Simulation summary

1. Ir [Fm-3m], Nb randomly substituted for Ir, concentration of 5.8 per 100 host sites: DFT (PBEsol) typical Nb–Nb nearest-neighbor distance 3.50 Å, typical nearest-neighbor distance from Nb to Ir 2.68 Å, typical Ir–Ir nearest-neighbor distance 2.69 Å